| compound | symmetry | case | method | result |
|---|---|---|---|---|
| Co1 Si1 V6(110) | Pm-3 | spin-restricted | DFT-r2SCAN | surface energy 3.1 J/m2 |
| Ba1 Ni1 O2 | Cmcm | nitrogen interstitial defect (N_i) | r²SCAN+U | binding energy of one added N atom -2.42 eV; volume that one added N atom takes up 15.0 Å³; change of the cell's net moment with one N atom added 1 μB |
| Be1 Ru3 V2(02-21) | P-3m1 | - | DFT-r2SCAN | work function 3.8 eV |
| B1 Co3 Lu1 Ni1 | P6/mmm | - | r²SCAN+rVV10 | density 9.93 g/cm³; energy above competing phases 89 meV/atom; cohesive energy 5.39 eV/atom; states at Fermi level 0.72 per eV per atom |